orthorhombic Au4Si [#20] by OFR2 => mean density of states in a window of roughly ±0.4 eV centred on EF 0.152 states/eV per atom
monoclinic SnMoSe4 [#8] by r2SCAN+rVV10 => mean density of states in a window of roughly ±0.4 eV centred on EF 0.456 states/eV per atom
monoclinic Sc4Te4Se [#12], I-for-Te substitution (5-fold site), 1/12 substitution by SOGGA => mean density of states in a window of roughly ±0.4 eV centred on EF 0.486 states/eV per atom
trigonal AuSnSb [#156] by DFT-PBEsol => mean density of states in a window of roughly ±0.4 eV centred on EF 0.519 states/eV per atom